RPBE at r2SCAN's lattice gives Sc on Ga's site next to interstitial Be in wurtzite GaN [P63mc] (charge +2, Cs symmetry) a ⟨d(Be–N)⟩ over 3 N neighbors of the defect Be of 1.668 Å.